DFT results

- InMg$_6$Ba$_2$ (C2/m): r2SCAN shortest interatomic distance 2.904 Å
- A15 RhNb$_3$, point defect Mn$_{Nb}$, 1 in 24: PBEsol substitutional energy 0.54 eV
- Ti$_4$ZrHfN$_6$ (Cm): MACE-MPA-0 (machine-learned potential) cell volume per atom 10.5 Å^3/atom
- TaFeBa$_2$O$_6$ (Fm$\bar{3}$m), point defect Mn$_{Fe}$, 1 in 4: PBEsol+DMFT (remark: not the ground state) largest local d moment surviving at long times in the paramagnet 4.721 μB, maximum equal-time d-shell moment 4.747 μB
- Cd$_3$MgTe$_4$(010) slab (Cm), 4.6 Å film: r2SCAN E$_{surf}$ 0.24 J m-2
- Zn$_3$CdMgTe$_5$, (010) film, about 9 Å thick (on the ordered crystal's own axes): LDA valence band maximum below the vacuum level 5.49 eV
- Mn$_3$Si (Fm$\bar{3}$m): r2SCAN average DOS within approximately ±0.4 eV of the Fermi level 0.622 states/eV per atom, spin polarisation of the electronic states near the Fermi level -39.10 %, max. atomic spin moment m$_s$ 1.696 μB [experiment: ordered moment = 1.72 μB (DO3, for Mn, B site)]
- lanarkite-type MoPb$_2$O$_5$, point defect F$_{O}$ (site 3 of 4), 1 in 20: r²SCAN+rVV10 (remark: doubtful: differences from other cells or methods may come from unequal k-meshes, smearings or other settings) max. atomic spin moment m$_s$ 0.413 μB
- Ag$_2$RhZr(100) slab (I4/mmm), 3.8 Å film: HSEsol calculated bandgap 0.00 eV
- Al$_8$Ba$_2$SeS$_{13}$ (P1): DD-RSH-CAM calculated largest E$_g$ near the Fermi energy 4.724 eV, calculated E$_{gap}$ (HOMO-LUMO) 4.724 eV
- Ba3Ga2Ge2 (Immm), Zn substituting for Ga, 1 in 10: r2SCAN substitutional energy 0.46 eV
- Y$_4$MgTe$_5$ (I4/m): HSE06 calculated bandgap 0.00 eV